Simulation summary

a-InGaZnO<sub>4</sub> obtained at a quenching rate of 3 K ps⁻¹, Zn atom (neighbours O at 1.92, 1.97, 1.97 and 2.12 Å; nearest metal Ga at 2.84 Å; 5.42 Å from the defect) at an O vacancy holding two H (charge +1; as H2; the missing O was bonded to 1 In, 1 Ga and 1 Zn; nearest metals In at 2.1 Å, Zn at 2.4 Å, Zn at 2.9 Å, Ga at 3.0 Å and Ga at 3.2 Å) by LAK on r2SCAN geometries (remark: not checked against measurements; a learned potential made the glass; it may ionize in a larger cell; the isotropic part lacks core polarization; this form is never the stable one in HSE06) -> ⁶⁷Zn Fermi contact coupling constant 9.8 MHz, principal ⁶⁷Zn hyperfine coupling constant of smallest magnitude 9.3 MHz, zinc-67 principal hyperfine parameter A of intermediate magnitude 9.6 MHz, principal ⁶⁷Zn HFCC (largest in magnitude) 10.6 MHz
amorphous multicomponent oxide with In, Ga and Zn cations in a mole ratio of 1:3:6, Zn atom (neighbours O at 1.89 and 1.90 Å; nearest metal Zn at 2.63 Å; 1.75 Å from the defect) with the most spin in its sphere at an O vacancy holding one H (charge 0; as H on metal; the missing O was bonded to 1 Ga and 3 Zn; nearest metals Zn at 1.6 Å, Zn at 1.7 Å, Zn at 1.8 Å, Zn at 3.5 Å and Zn at 3.5 Å) by r2SCAN (remark: not checked against measurements; a learned potential made the glass; the isotropic part lacks core polarization; this form is never the stable one in HSE06) -> ⁶⁷Zn Fermi contact coupling constant 451 MHz, principal ⁶⁷Zn hyperfine coupling constant of smallest magnitude 439 MHz, zinc-67 principal hyperfine parameter A of intermediate magnitude 443 MHz, principal ⁶⁷Zn HFCC (largest in magnitude) 471 MHz
amorphous gallium zinc oxide with an atomic Ga:Zn ratio of 1:2, Zn atom (neighbours O at 1.92, 1.97 and 1.98 Å; nearest metal Ga at 2.86 Å; 1.73 Å from the defect) at an O vacancy (charge +1; the missing O was bonded to 2 Ga and 2 Zn; nearest metals Zn at 1.7 Å, Ga at 1.8 Å, Ga at 2.2 Å, Zn at 2.9 Å and Ga at 3.6 Å) by HSE06 on r2SCAN geometries (remark: not checked against measurements; a learned potential made the glass; the isotropic part lacks core polarization; this form is never the stable one in HSE06) -> ⁶⁷Zn Fermi contact coupling constant 124 MHz, principal ⁶⁷Zn hyperfine coupling constant of smallest magnitude 114 MHz, zinc-67 principal hyperfine parameter A of intermediate magnitude 117 MHz, principal ⁶⁷Zn HFCC (largest in magnitude) 140 MHz